First-principles data

Dy$_4$Te$_3$S$_4$ [C2/m, #12] by r2SCAN+rVV10 and r2SCAN => strongest infrared line 246 cm-1, strongest infrared line's intensity 1513 km/mol, total infrared intensity 4131 km/mol, highest polar longitudinal frequency 328 cm-1
Y$_4$MgS$_7$ [Cm, #8] by r2SCAN meta-GGA => strongest infrared line 211 cm-1, strongest infrared line's intensity 1276 km/mol, total infrared intensity 7072 km/mol, highest polar longitudinal frequency 363 cm-1
Ba$_2$PCl [R$\bar{3}$m, #166] by r2SCAN+rVV10 and r2SCAN => strongest infrared line 181 cm-1, strongest infrared line's intensity 892 km/mol, total infrared intensity 1515 km/mol, highest polar longitudinal frequency 263 cm-1
CuCr$_4$VSe$_8$ [F$\bar{4}$3m, #216] by r2SCAN and HSE06 => strongest infrared line 251 cm-1, strongest infrared line's intensity 1636 km/mol, total infrared intensity 3741 km/mol, highest polar longitudinal frequency 301 cm-1
AgAsSe$_3$F$_6$ [C2/m, #12] by r2SCAN+rVV10 and r2SCAN => strongest infrared line 682 cm-1, strongest infrared line's intensity 403 km/mol, total infrared intensity 2198 km/mol, highest polar longitudinal frequency 716 cm-1
Ba$_2$SmMoO$_6$ [P$\bar{1}$, #2] by r2SCAN+U and HSE06 => strongest infrared line 530 cm-1, strongest infrared line's intensity 2346 km/mol, total infrared intensity 13180 km/mol, highest polar longitudinal frequency 740 cm-1
Ba$_2$Sr$_3$CaS$_6$ [C2/m, #12] by r2SCAN+rVV10 and r2SCAN => strongest infrared line 153 cm-1, strongest infrared line's intensity 728 km/mol, total infrared intensity 4494 km/mol, highest polar longitudinal frequency 294 cm-1
barium calcium fluoroborate (BaCa(BO$_3$)F) [Cm, #8] by r2SCAN meta-GGA => strongest infrared line 1222 cm-1, strongest infrared line's intensity 1058 km/mol, total infrared intensity 4320 km/mol, highest polar longitudinal frequency 1324 cm-1
InSeS [P2$_1$/c, #14] by r2SCAN+rVV10 and r2SCAN => strongest infrared line 257 cm-1, strongest infrared line's intensity 334 km/mol, total infrared intensity 902 km/mol, highest polar longitudinal frequency 325 cm-1
MoTe2 [P-6m2] by r2SCAN+rVV10 and r2SCAN => strongest infrared line 239 cm-1, strongest infrared line's intensity 272 km/mol, total infrared intensity 280 km/mol, highest polar longitudinal frequency 294 cm-1
BaZn(BO$_3$)F [P$\bar{6}$, #174] by r2SCAN meta-GGA => strongest infrared line 1252 cm-1, strongest infrared line's intensity 2645 km/mol, total infrared intensity 4106 km/mol, highest polar longitudinal frequency 1348 cm-1
InRhF$_6$ [R$\bar{3}$, #148] by r2SCAN meta-GGA => strongest infrared line 529 cm-1, strongest infrared line's intensity 1076 km/mol, total infrared intensity 2138 km/mol, highest polar longitudinal frequency 624 cm-1
BaAsS$_3$ [P2$_1$/c, #14] by r2SCAN+rVV10 and r2SCAN => strongest infrared line 429 cm-1, strongest infrared line's intensity 209 km/mol, total infrared intensity 1055 km/mol, highest polar longitudinal frequency 460 cm-1
SrNb$_4$O$_{11}$ [P6$_3$22, #182] by r2SCAN meta-GGA => strongest infrared line 64 cm-1, strongest infrared line's intensity 5265 km/mol, total infrared intensity 36133 km/mol, highest polar longitudinal frequency 869 cm-1
Ni(H$_2$PO$_4$)$_2$·2H$_2$O [P2$_1$/c, #14] by r2SCAN+U+rVV10 and HSE06 => strongest infrared line 3036 cm-1, strongest infrared line's intensity 5218 km/mol, total infrared intensity 27517 km/mol, highest polar longitudinal frequency 3410 cm-1
Tm2O3 [Ia-3] by r2SCAN meta-GGA => strongest infrared line 292 cm-1, strongest infrared line's intensity 1621 km/mol, total infrared intensity 3704 km/mol, highest polar longitudinal frequency 622 cm-1
potassium dititanate (K$_2$Ti$_2$O$_5$) [C2/m, #12] by r2SCAN meta-GGA => strongest infrared line 468 cm-1, strongest infrared line's intensity 2243 km/mol, total infrared intensity 8378 km/mol, highest polar longitudinal frequency 937 cm-1
ScSiSe$_3$ [R$\bar{3}$, #148] by r2SCAN+rVV10 and r2SCAN => strongest infrared line 199 cm-1, strongest infrared line's intensity 1029 km/mol, total infrared intensity 1806 km/mol, highest polar longitudinal frequency 438 cm-1
InAsS$_3$ [Pnma, #62] by r2SCAN+rVV10 and r2SCAN => strongest infrared line 153 cm-1, strongest infrared line's intensity 820 km/mol, total infrared intensity 2228 km/mol, highest polar longitudinal frequency 366 cm-1
SrYCuS3 [P21/m] by r2SCAN meta-GGA => strongest infrared line 212 cm-1, strongest infrared line's intensity 567 km/mol, total infrared intensity 2226 km/mol, highest polar longitudinal frequency 324 cm-1
YGaO3 [C2/c] by r2SCAN meta-GGA => strongest infrared line 339 cm-1, strongest infrared line's intensity 687 km/mol, total infrared intensity 3622 km/mol, highest polar longitudinal frequency 753 cm-1
Sr2BiV3O11 [P-1] by r2SCAN meta-GGA => strongest infrared line 783 cm-1, strongest infrared line's intensity 3142 km/mol, total infrared intensity 15833 km/mol, highest polar longitudinal frequency 985 cm-1
Li$_5$TaO$_5$ [C2/c, #15] by r2SCAN meta-GGA => strongest infrared line 654 cm-1, strongest infrared line's intensity 876 km/mol, total infrared intensity 6698 km/mol, highest polar longitudinal frequency 845 cm-1
BaAl$_2$SiS$_6$ [P1, #1] by r2SCAN meta-GGA => strongest infrared line 455 cm-1, strongest infrared line's intensity 631 km/mol, total infrared intensity 4294 km/mol, highest polar longitudinal frequency 567 cm-1
NdTeCl [P4/nmm] by r2SCAN+rVV10 and r2SCAN => strongest infrared line 149 cm-1, strongest infrared line's intensity 296 km/mol, total infrared intensity 729 km/mol, highest polar longitudinal frequency 249 cm-1
bismuth pentafluoride (BiF$_5$) [C2/c, #15] by r2SCAN+rVV10 and r2SCAN => strongest infrared line 407 cm-1, strongest infrared line's intensity 324 km/mol, total infrared intensity 964 km/mol, highest polar longitudinal frequency 630 cm-1
Ca$_4$GeN$_4$ [P$\bar{1}$, #2] by r2SCAN meta-GGA => strongest infrared line 400 cm-1, strongest infrared line's intensity 1091 km/mol, total infrared intensity 9357 km/mol, highest polar longitudinal frequency 692 cm-1
CuGa5S8 [P-42m] by r2SCAN meta-GGA => strongest infrared line 297 cm-1, strongest infrared line's intensity 899 km/mol, total infrared intensity 4175 km/mol, highest polar longitudinal frequency 398 cm-1
Fe2C2N3H3F5 [C2/c] by r2SCAN+U and HSE06 => strongest infrared line 3422 cm-1, strongest infrared line's intensity 1229 km/mol, total infrared intensity 4454 km/mol, highest polar longitudinal frequency 3442 cm-1
K$_2$Zr(IO$_3$)$_6$ [R$\bar{3}$, #148] by r2SCAN meta-GGA => strongest infrared line 656 cm-1, strongest infrared line's intensity 8720 km/mol, total infrared intensity 21536 km/mol, highest polar longitudinal frequency 830 cm-1
FeSO3 [Pnma] by r2SCAN+U and HSE06 => strongest infrared line 842 cm-1, strongest infrared line's intensity 1015 km/mol, total infrared intensity 3098 km/mol, highest polar longitudinal frequency 989 cm-1
Ba$_2$Mn$_2$OSe$_2$F$_2$ [I4/mmm, #139] by r2SCAN and HSE06 => strongest infrared line 358 cm-1, strongest infrared line's intensity 1467 km/mol, total infrared intensity 3882 km/mol, highest polar longitudinal frequency 431 cm-1